First-principles data

transfer of the cyclic CCHCHCHCH ligand from adsorbed Rh(cyclo[CCHCHCHCH])(C<sub>2</sub>H<sub>4</sub>)<sub>2</sub> to the Rh(111) surface, giving Rh(C<sub>2</sub>H<sub>4</sub>)<sub>2</sub>* and cyclo[CCHCHCHCH]* by harmonic transition-state theory on rev-vdW-DF2 (remark: this method missed its lab check on barriers; the saddle has no imaginary mode on a rigid slab) => log10 k<sub>fwd</sub> (s⁻¹) at 200 °C 7.2, log10 k<sub>fwd</sub> (s⁻¹) at 300 °C 8.2, log10 k<sub>fwd</sub> (s⁻¹) at 400 °C 8.9, log₁₀(k_−1/s⁻¹), reverse step, per site with θ = 1 for each reacting adsorbate, T = 300 °C 11.8
the reaction CH* + O* → OH* + C* on Ni(111) by harmonic transition-state theory on RPBE//rev-vdW-DF2 => log10(k<sub>f</sub>/s⁻¹) at 200 °C, per site at unit coverages -5.5, log10(k<sub>f</sub>/s⁻¹) at 300 °C, per site at unit coverages -2.2, log10(k<sub>f</sub>/s⁻¹) at 400 °C, per site at unit coverages 0.1, log₁₀(k_−1/s⁻¹), reverse step, per site with θ = 1 for each reacting adsorbate, T = 300 °C 4.3
reaction cyclo[C(CH2CH3)(SiH)CHCHCHCH]* → cyclo[C(CH2CH3)(Si)CHCHCHCH]* + H* on Ni/Si-terminated NiSi(010) (axes b < a < c) by harmonic transition-state theory on rev-vdW-DF2 (remark: this method missed its lab check on barriers) => log10 k<sub>fwd</sub> (s⁻¹) at 200 °C 9.6, log10 k<sub>fwd</sub> (s⁻¹) at 300 °C 10.2, log10 k<sub>fwd</sub> (s⁻¹) at 400 °C 10.7, log₁₀(k_−1/s⁻¹), reverse step, per site with θ = 1 for each reacting adsorbate, T = 300 °C 9.4
surface reaction CH<sub>3</sub>NH(a) → CH<sub>3</sub>(a) + NH(a) on ZrSi<sub>2</sub>(021) terminated by Si (cell with c < a < b) by harmonic transition-state theory on optB88-vdW//rev-vdW-DF2 (remark: the same calculation in rev-vdW-DF2 missed its lab check on barriers) => log10 k<sub>fwd</sub> (s⁻¹) at 200 °C -8.9, log10 k<sub>fwd</sub> (s⁻¹) at 300 °C -5.0, log10 k<sub>fwd</sub> (s⁻¹) at 400 °C -2.2, log₁₀(k_−1/s⁻¹), reverse step, per site with θ = 1 for each reacting adsorbate, T = 300 °C -13.1
the reaction Ta(N(CH3)2)2N* → Ta(N(CH3)2)2* + N* on N-terminated ε-TaN(10-11) by harmonic transition-state theory on r2SCAN+rVV10//rev-vdW-DF2 (remark: the same calculation in rev-vdW-DF2 missed its lab check on barriers; the saddle has no imaginary mode on a rigid slab) => log10 k<sub>fwd</sub> (s⁻¹) at 200 °C -5.5, log10 k<sub>fwd</sub> (s⁻¹) at 300 °C -2.2, log10 k<sub>fwd</sub> (s⁻¹) at 400 °C 0.1, log₁₀(k_−1/s⁻¹), reverse step, per site with θ = 1 for each reacting adsorbate, T = 300 °C 9.2
the reaction CH2CCC* → CH2C* + C2* on Co/Si-terminated CoSi(100) by harmonic transition-state theory on r2SCAN+rVV10//rev-vdW-DF2 (remark: the same calculation in rev-vdW-DF2 missed its lab check on barriers; the slab's lower magnetic state isn't used) => log10 k<sub>fwd</sub> (s⁻¹) at 200 °C 1.1, log10 k<sub>fwd</sub> (s⁻¹) at 300 °C 3.2, log10 k<sub>fwd</sub> (s⁻¹) at 400 °C 4.7, log₁₀(k_−1/s⁻¹), reverse step, per site with θ = 1 for each reacting adsorbate, T = 300 °C 7.7
C–O bond scission in CO* to give C* + O* on Ru(0001) at a precoverage of 11.8 O nm⁻², slab area 1.02 × 10⁻¹⁴ cm² per cell by harmonic transition-state theory on optB88-vdW//rev-vdW-DF2 (remark: the same calculation in rev-vdW-DF2 missed its lab check on clean surfaces' barriers) => log10 k<sub>fwd</sub> (s⁻¹) at 200 °C -30.4, log10 k<sub>fwd</sub> (s⁻¹) at 300 °C -23.1, log10 k<sub>fwd</sub> (s⁻¹) at 400 °C -17.9, log₁₀(k_−1/s⁻¹), reverse step, per site with θ = 1 for each reacting adsorbate, T = 300 °C -1.5, decadic logarithm of the reactive sticking coefficient at 300 °C in the absence of blocking by the layer -25.3
the reaction MoCp2* + H* → Mo(Cp)* + CpH* on Mo(321) by harmonic transition-state theory on optB88-vdW//rev-vdW-DF2 (remark: the same calculation in rev-vdW-DF2 missed its lab check on barriers; the saddle is only one stage's, and another may be higher; the barrier may be far too high, as the path may not begin at the reactant's lowest pose; DFT didn't follow the whole path; the saddle is mainly another motion than the bond's breaking) => log10(k<sub>f</sub>/s⁻¹) at 200 °C, per site at unit coverages -2.4, log10(k<sub>f</sub>/s⁻¹) at 300 °C, per site at unit coverages 0.3, log10(k<sub>f</sub>/s⁻¹) at 400 °C, per site at unit coverages 2.2, log₁₀(k_−1/s⁻¹), reverse step, per site with θ = 1 for each reacting adsorbate, T = 300 °C 6.0